First-principles data

Q: What does SevenNet-l3i5 (machine-learned potential) give for a neutral arsenic vacancy (site 1 of 5) in Ga6As5Sb (P1, triclinic) (24-atom host supercell, chemical potentials taken from the elemental phases)?
A: The defect formation energy is 2.49 eV.